Computed values

formula & space group & case & expt. & method & remark & result \\
\hline
Y-Ga-Al compound Y$_{5}$GaAl$_{4}$ & #123 & (110) face, 5.0 Å film & - & PBEsol & - & surface formation energy 1.18 J/m2 \\
Ru-In compound RuIn$_{3}$ & #136 & (100) face, 10.5 Å film & - & r2SCAN+rVV10 & - & vacuum work function 4.13 eV \\
orpiment (As2S3) & P21/c & Br substituting for S (site 1 of 3), 8.33% Br & undoped As2S3 (monoclinic, P21/c): band gap = 2.5 eV & HSE06+D3(BJ) & - & calculated largest gap near E$_{F}$ 1.098 eV; calculated energy gap between occupied and unoccupied states 0.000 eV \\
Ir-Rh compound IrRh$_{3}$ & #221 & (111) face, 8.8 Å film & - & PBEsol & doubtful & DOS near E$_{F}$ (about ±0.2 eV) 1.361 states/eV per atom \\
Pb5 S4 Te1 & #71 & (001) face, 10.6 Å film & - & PBEsol & - & surface formation energy 0.51 J/m2 \\
cadmium zinc sulfide (Cd$_{4}$ZnS$_{5}$) & #160 & - & - & PET-OMat-S+D3(BJ) (machine-learned potential) & - & compression modulus 61 GPa \\
PdNi2Sn4 & R-3m & (10-11) surface, 10.6 Å film & - & PBEsol & - & surface formation energy 1.03 J/m2 \\
Al3GaGe2O10 & Cm & - & - & PBEsol & - & volume 10.2 A^3/atom \\
Ti-Ru-Pt-Al compound TiRuPtAl & #99 & zirconium at the titanium position (Zr$_{\mathrm{Ti}}$), 1 in 8 & - & SevenNet-0 (machine-learned potential) & - & substitution energy 0.40 eV \\
HfV & Pm-3m & - & - & r2SCAN & - & DOS near E$_{F}$ (about ±0.4 eV) 0.686 states/eV per atom; spin polarisation near the Fermi level -49.68 %; Hill shear modulus 79.42 GPa; modulus of elasticity (Hill average) 194.4 GPa; largest local magnetic moment (spin contribution) 2.171 μB; ΔE$_{mix}$ vs. Im$\bar{3}$m V and Im$\bar{3}$m Hf -114.9 meV atom⁻¹ \\
InGa2B2Sb5 & Cm & neutral Sb-on-B antisite (site 2 of 2), 30-atom cell, from the pure elements & - & N12 & doubtful: it includes the strain energy of another functional's geometry & E$_{form}$ -0.56 eV \\
Mg-Zr-Sc compound Mg$_{6}$ZrSc$_{7}$ & #38 & - & - & SOGGA11 & - & DOS near E$_{F}$ (about ±0.4 eV) 1.171 states/eV per atom; ΔE$_{mix}$ vs. I4/mmm Mg$_{3}$Zr$_{4}$ and I4/mmm Mg$_{3}$Sc$_{4}$ -2.166 meV atom⁻¹ \\
Hf2 S5 Te3 Zr2 & #1 & neutral tellurium-site vacancy (V$_{\mathrm{Te}}$) (site 3 of 3), 24-atom cell & - & rVV10 & doubtful: it relaxed to a cell whose proportions differ from the given one's by over 8% & DOS near E$_{F}$ (about ±0.4 eV) 0.344 states/eV per atom \\
Ge1 Sc3 Te2 & #15 & (010) face, 6.0 Å film & - & SOGGA & doubtful: it includes the strain energy of another functional's geometry & surface formation energy 1.48 J/m2 \\
Pd2Au3Sn2 & C2/m & (100) surface, 9.2 Å film & - & PBEsol & - & calculated VBM–CBM gap 0.00 eV \\
tantalum nickel silicide (Ta$_{2}$NiSi$_{2}$) & #12 & - & - & PBEsol+DMFT & - & maximum long-time d-shell magnetic moment in the paramagnetic phase 0.016 μB; largest instantaneous d-electron local moment 0.966 μB; quasiparticle mass enhancement 1.035 \\